Computed values

According to PBEsol ΔSCF on r²SCAN+rVV10 geometries, a C atom (bonded to 3 H and Si) of intact adsorbed SiMeCl3 on amorphous HfO2 bearing 6.7 OH groups per square nanometer (surface coverage 0.84 nm⁻²) (remark: not checked against measurements; one small patch, and a learned potential made the glass; at best metastable, as a reacted form is lower; a bond of the surface opens) has a core-level C 1s binding-energy shift (relative to C bonded to 3 H and Si in gaseous SiMeCl3) of -1.87 eV.
According to PBEsol ΔSCF on r²SCAN+rVV10 geometries, a C atom (bonded to 3 F and C; one of 2 alike) of intact adsorbed hexafluoroacetylacetone (enol) on clean Cu(111) (surface coverage 1.14 nm⁻²) (remark: not checked against measurements) has a core-level C 1s binding-energy shift (relative to C bonded to 3 F and C in gaseous Hhfac, a mean over 2 such atoms, after adding the adsorbate-free surface's work function) of -2.75 eV.
At the RPBE ΔSCF on r²SCAN+rVV10 geometries level, a C atom (in C11H10Co2O5; bonded to H, C and 2 Co) of the adsorbed product of the step CCTBA → CO* + C11H10Co2O5* (CCTBA dissociates at its Co-C bond) on clean Ir(111) (surface coverage 0.98 nm⁻²) (remark: not checked against measurements; the product may have lower forms; a charge-transfer final state, so the main line may lie higher) shows a core-level C 1s binding-energy shift (relative to C bonded to H, C and 2 Co in gaseous CCTBA, after adding the adsorbate-free surface's work function) of -1.33 eV.
According to RPBE ΔSCF on r²SCAN+rVV10 geometries, a C atom (in C4H10O3P; bonded to 2 H, C and P) of reacted BuPO3H2 (split into C4H10O3P (on Ti) and H (on Ti)) on clean (100) surface of TiN (surface coverage 0.56 nm⁻²) (remark: not checked against measurements; other products may be lower; the hole is probably overscreened in this small cell; a charge-transfer final state, so the main line may lie higher) has a core-level C 1s binding-energy shift (relative to C bonded to 2 H, C and P in gaseous BuPO3H2, after adding the adsorbate-free surface's work function) of -2.27 eV.
According to r²SCAN ΔSCF on r²SCAN+rVV10 geometries, a C atom (in C7H12NOZr; bonded to H, 2 C and Zr; one of 5 alike) of the adsorbed product of the step O-Zr(C5H5)(NMe2)2* + H2O → O-Zr(C5H5)(NMe2)(OH)* + HNMe2 (earlier: ZrCp(NMe2)3 binds at O-H and loses NMe2 as HNMe2) on amorphous InGaZnO4 bearing 6.9 OH groups per square nanometer (surface coverage 0.86 nm⁻²) (remark: not checked against measurements; one small patch, and a learned potential made the glass; the surface is metastable, as it has a lower form; the product may have lower forms) has a core-level shift of C 1s relative to C bonded to H, 2 C and Zr in gaseous ZrCp(NMe2)3 of -0.68 eV, an initial-state part of the C 1s shift (relative to C bonded to H, 2 C and Zr in gaseous ZrCp(NMe2)3) of 0.09 eV and a final-state (screening) part of the C 1s shift (relative to C bonded to H, 2 C and Zr in gaseous ZrCp(NMe2)3) of -0.77 eV.
At the PBEsol ΔSCF on r²SCAN+rVV10 geometries level, a C atom (bonded to 3 H and N; one of 8 alike) of intact adsorbed Ti(NMe2)4 on clean (10-10) surface of GaN (surface coverage 1.01 nm⁻²) (remark: not checked against measurements; partly dissociated, with a bond stretched by over 18%) shows a C 1s core-level shift referenced to C with 3 H neighbours and one N neighbour in Ti(NMe2)4 vapour, averaged over 8 such atoms of -0.24 eV.
At the PBEsol ΔSCF on r²SCAN+rVV10 geometries level, a C atom (in a molecule with no bond to the surface; bonded to 3 H and C; one of 3 alike) of intact adsorbed AlEt3 on ruthenium (0001) bearing a complete H adlayer in the fcc positions (surface coverage 0.99 nm⁻²) (remark: not checked against measurements) shows a core-level C 1s binding-energy shift (relative to C bonded to 3 H and C in gaseous AlEt3, after adding the adsorbate-free surface's work function) of -1.57 eV.
According to HSE06 ΔSCF, a C atom (bonded to 1 F at 1.43 Å and 3 Si at 1.90 to 1.96 Å; bonded to the added F; 0.9 Å into the 4H-SiC from the interface at the C face (000-1) of 4H-SiC) at a C dangling bond (backed by three Si) with added F (charge 0; 0.2 Å into the 4H-SiC from the interface at the C face (000-1) of 4H-SiC) in a stack of nitrided SiO2 on the 4H-SiC{0001} faces (remark: atoms' shifts narrowly missed their lab check; one small model of the interface) has an E_B(C 1s) − ⟨E_B⟩(C 1s inside defect-free 4H-SiC) of 2.55 eV.
At the r²SCAN ΔSCF on r²SCAN+rVV10 geometries level, a C atom (bonded to 2 H, C and I) of intact adsorbed EtI on clean W(110) (surface coverage 0.88 nm⁻²) (remark: not checked against measurements; at best metastable, as a reacted form is lower) shows a core-level C 1s binding-energy shift (relative to C bonded to 2 H, C and I in gaseous EtI, after adding the adsorbate-free surface's work function) of -2.76 eV, an initial-state part of the C 1s shift (relative to C bonded to 2 H, C and I in gaseous EtI, after adding the adsorbate-free surface's work function) of 0.77 eV and a final-state (screening) part of the C 1s shift (relative to C bonded to 2 H, C and I in gaseous EtI, after adding the adsorbate-free surface's work function) of -3.53 eV.
At the r²SCAN ΔSCF on r²SCAN+rVV10 geometries level, a C atom (in C5H7O2; bonded to 3 H and C; one of 2 alike) of the adsorbed product of the step Cu(acac)2 → Cu(acac)* + acac* on bare Rh(111) (coverage 1.01 per nm²) (remark: not checked against measurements; the product may have lower forms) shows a work-function-corrected C 1s binding energy shift vs. C with 4 bonded H neighbours in CH4 vapour (Φ of the adsorbate-free surface added) of -1.66 eV, a carbon 1s chemical shift (initial-state part, relative to carbon bonded to 4 H in CH4 vapour, after adding the work function of the surface without adsorbates) of 1.43 eV and a final-state (FS) term of the C 1s CLS (ref. C bound to 4 H in CH4 gas, adsorbate-free surface WF added) of -3.09 eV.
At the HSE06 ΔSCF on r²SCAN+rVV10 geometries level, a C atom (bonded to 3 H and C) of intact adsorbed EtOH on hydroxylated (001) surface of anatase TiO2 with 4.7 terminal OH groups per nm² (surface coverage 0.78 nm⁻²) (remark: not checked against measurements; the real surface's full reconstruction is left out) shows a ΔBE(C 1s) relative to the C bonded to 3 H and C in gaseous C2H5OH of -0.22 eV.
At the PBEsol ΔSCF on r²SCAN+rVV10 geometries level, a C atom (in C5H13InNO; bonded to 2 H, C and In) of the adsorbed product of the step O-InMe(dmp)* + H2O → O-In(OH)(dmp)* + CH4 (earlier: InMe2(dmp) binds at O-H and loses Me as CH4; dmp = 3-dimethylaminopropyl) on hydroxylated wurtzite ZnO(0001) (5.6 bridging OH/nm²) (surface coverage 0.92 nm⁻²) (remark: not checked against measurements; the slab has an unscreened polarization field; the product may have lower forms) shows a core-level C 1s binding-energy shift (relative to C bonded to 2 H, C and In in gaseous InMe2(dmp)) of -1.41 eV.